* BaCu3Ga4 (P4/mmm): PET-OMat-S (machine-learned potential) (remark: without LO-TO splitting) top zone-centre optical mode 189 1/cm
* Ge4 Pd1 Pt3 (Pm): r2SCAN meta-GGA average volume per atom 16 Å3/atom
* PdAu3Sn2 (C2/m): DFT (PBE) E_form -0.1 eV per atom
* Ga1 N4 Sc2 Y1 (C2/m): PET-MAD-S 1.6 (machine-learned potential) E_form -1.6 eV per atom